| Compound | Symmetry | Case | Theory | Remark | Result |
|---|---|---|---|---|---|
| wurtzite InN | P63mc | (10-10) surface, 9.3 Å film | PET-OMat-S (machine-learned potential) | - | surface energy 1.18 J/m2 |
| In2NAs | R3m | Sn substituting for In (3-fold site), 7.14% Sn | PBEsol | - | density of states within about 0.4 eV of the Fermi level 0.207 states/eV per atom |
| In₃GaScAlN₆ | No. 8 | - | WC | - | hole mass (harmonic mean over directions) 0.393 m_e |
| ZrTiSe₂Te₂ | No. 6 | P-on-Se substitution (next to 2 Ti and 1 Zr), substitution level 1/8 | optB88-vdW | doubtful: it includes the strain energy of another functional's geometry | substitution energy 1.27 eV |
| In₄PAs₃ | No. 156 | neutral In antisite on the As site (site 1 of 3), 32 atoms/cell | PBE+D3(BJ) | - | theoretical gap between filled and empty levels 0.000 eV |
| KAg₃Se₂ | No. 12 | neutral vacancy on the Se sublattice (site 2 of 2), 36 atoms/cell | PBE | - | mean outward shift of the defect site's first shell of neighbours -0.542 Å; largest shift of a host atom 1.065 Å |
| epsilon-Cu₃Sn | No. 59 | (100) slab, d_slab = 6.4 Å | PBE | - | work function 4.41 eV |
| KLaTi₂O₆ | No. 123 | neutral vacancy on the La sublattice, 40-atom host supercell, chemical potentials taken from the elemental phases | PBE | - | formation energy 12.18 eV |